Calculations on AuMg2Sr [Cmcm] with MACE-MPA-0 (machine-learned potential) (remark: without LO-TO splitting) yield a highest optical phonon frequency at Γ of 221 1/cm. Calculations on Cu2NiSn4 [C2/m] with PET-OMat-S (machine-learned potential) (remark: without LO-TO splitting) yield a highest optical phonon frequency at Γ of 219 1/cm. With DFT-PBEsol, we obtain for PtRhW [I4mm] (remark: without LO-TO splitting) a highest optical phonon frequency at Γ of 229 1/cm. Calculations on Al6RhZn2 [P-62m] with DFT-PBEsol (remark: without LO-TO splitting) yield a highest optical phonon frequency at Γ of 319 1/cm. Calculations on I4MgV [P2/m] with MACE-MPA-0+D3(BJ) (machine-learned potential) (remark: without LO-TO splitting) yield a highest optical phonon frequency at Γ of 249 1/cm. Calculations on Sc3NiCu2 [Cmmm] with DFT-PBEsol (remark: without LO-TO splitting) yield a highest optical phonon frequency at Γ of 241 1/cm. With DFT-PBEsol, we obtain for WInO4 [P21/c] (remark: without LO-TO splitting) a highest optical phonon frequency at Γ of 763 1/cm. With DFT-PBEsol, we obtain for B4MnNbTa [Imm2] (remark: without LO-TO splitting) a highest optical phonon frequency at Γ of 801 1/cm. Calculations on ordered In0.6Ga0.4As0.2Sb0.8 [Imm2] with DFT-PBEsol (remark: without LO-TO splitting) yield a highest optical phonon frequency at Γ of 213 1/cm. Calculations on CrIrGa2 [Fm-3m] with PET-OMat-S (machine-learned potential) (remark: without LO-TO splitting) yield a highest optical phonon frequency at Γ of 213 1/cm. With DFT-PBEsol, we obtain for Hf2ZrN [Pnna] (remark: without LO-TO splitting) a highest optical phonon frequency at Γ of 534 1/cm. With DFT-PBEsol, we obtain for Cu4MgP2 [P4_2/mnm] (remark: without LO-TO splitting) a highest optical phonon frequency at Γ of 370 1/cm.